First-principles data

alpha-Al2O3 in R-3c, Cu on Al's site, charge 0, spin 1, about C3 symmetry, nucleus: Cu with 6 O at 1.93 to 2.00 Å, part of the defect and with the most spin by DD-PBE0 on HSE06 geometries => N↑ − N↓ in the atom's Voronoi cell 1.127 electrons
diamond cubic Si in Fd-3m, Al on Si's site next to a vacancy of Si, charge 0, spin 1/2, about C2h symmetry by DD-PBE0 on HSE06 geometries (remark: sensitive to the k-mesh) => net unpaired spin on all aluminum atoms combined 0.02 electrons, net unpaired spin on all silicon atoms combined 0.98 electrons
freestanding (001)-oriented monoclinic Hf0.5Zr0.5O2 (P21/c) thin film with a thickness of 6 cation layers, ordered in alternate Hf and Zr planes, surface peroxide formed by adding 2 O per face to a 27 Å² cell by r2SCAN+rVV10 (remark: not checked against measurements) => average nearest-neighbour bond length in cation plane 1 starting from the higher-vacuum-level face 2.110 Å, average nearest-neighbour bond length in cation plane 2 starting from the higher-vacuum-level face 2.128 Å, average nearest-neighbour bond length in cation plane 3 starting from the higher-vacuum-level face 2.131 Å, average nearest-neighbour bond length in cation plane 4 starting from the higher-vacuum-level face 2.131 Å, average nearest-neighbour bond length in cation plane 5 starting from the higher-vacuum-level face 2.128 Å, average nearest-neighbour bond length in cation plane 6 starting from the higher-vacuum-level face 2.111 Å
a 2-atom W cluster on β-Si3N4(10-10) with 4.5 NH2 and 4.5 NH per nm², lowest flat-lying form by r2SCAN+rVV10 (remark: may include a change of the surface itself) => shortest W-W distance in the cluster 2.14 Å, shortest interatomic distance to N in the surface 2.33 Å, cluster charge by Bader (QTAIM) partitioning 0.04 e, net spin magnetisation of the cluster by Hirshfeld partitioning 0.2 μB, adhesion energy from a single-point free-cluster reference at the supported geometry (positive if bound) 2.05 eV
3C-SiC in F-43m, K on C's site, charge +3, no free-carrier scattering by r2SCAN + T-matrix and Boltzmann transport (remark: this method missed its lab check on dopants that give free carriers; the defect's scattering is probably a little low; may not be converged in the phonon mesh; rough, as it's largely extrapolated to long waves) => κph (T = 300 K, n_def = 1 × 10²¹ cm⁻³) 72.0 W/(m·K)
dissociative ionization of gas-phase IrHF by electron impact to give IrH⁺ + F + 2e⁻ by PBE0-D3(BJ)//ωB97X-D3(BJ) (remark: not checked against measurements; a ground state's spin is unsure) => thermodynamic threshold energy at 0 K 12.65 eV
the gas-phase ligand exchange Rh(CH2CHCH2)3 + BH3 → RhH(CH2CHCH2)2 + BH2CH2CHCH2 by PBE0-D3(BJ)//ωB97X-D3(BJ) (remark: not checked against measurements) => ΔH_rxn at 298 K -4.1 kJ/mol
B at the coincidence interface of Mo(110) with O-terminated α-quartz SiO2(0001), one solute atom per 1.19 nm², matched at 17:6 surface cells, rotated by 4.7°, SiO2 strained by -0.9% and -4.3% by DFT-r2SCAN (remark: not checked against measurements; an idealized interface, with no sites tried inside the SiO2; the partner has distorted; the conductor would break within itself first; the fracture surfaces are metastable; the bare oxygen-rich face may have a lower form) => free-surface segregation energy (interstitial, bulk Mo reference, solute on the Mo fracture face, negative = binding) -2.69 eV